Calculated properties

Formula & Symmetry & Theory & Imaginary part of the interband dielectric function at 3 eV & Imaginary part of the interband dielectric function at 5 eV \\
\hline
Au4 In3 Si1 & Pmm2 & DFT (r2SCAN) & 8.0 & 3.9 \\